[revPBE] Cr2AlB2 (Cmmm): density of states within about 0.2 eV of the Fermi energy = 0.501 states/eV per atom